Calculated properties

Ag$_{2}$Hg$_{7}$P$_{8}$I$_{6}$ [C2/m] was studied in r2SCAN+rVV10, where its bulk modulus equals 54 GPa.
Within DFT-r2SCAN, PtCu6Zn [P4/mmm] is found to have a bulk modulus of 170 GPa.
MnAlCr$_{2}$Se$_{6}$ [R3] was studied in DFT-r2SCAN, where its bulk modulus equals 79 GPa.
YPd [Pnma] was studied in DFT-r2SCAN, where its bulk modulus equals 90 GPa.
CaSiN2 [I-42d] was studied in DFT-r2SCAN, where its bulk modulus equals 150 GPa.
Within DFT-r2SCAN, ScTiIrCu [F-43m] is found to have a bulk modulus of 158 GPa.
Co$_{2}$Mn$_{3}$O$_{8}$ [Pmn2$_{1}$] was studied in r2SCAN+U, where its bulk modulus equals 165 GPa.
Ba2YScTe5 [Cmc21] was studied in r2SCAN+rVV10, where its bulk modulus equals 36 GPa.